3C-CSi (F-43m), molybdenum on the silicon site (Mo_Si), charge +2, no free-carrier scattering, 1e20 defects/cm³ | HSE06 (partly with r2SCAN force constants) + T-matrix and Boltzmann transport (remark: the same calculation in r2SCAN missed its lab check on dopants that give free carriers; may not be converged in the phonon mesh; from a small supercell, whose images affect the defect strongly) | lattice thermal conductivity at 300 K with defect scattering from the mass difference only: 237 W/(m·K)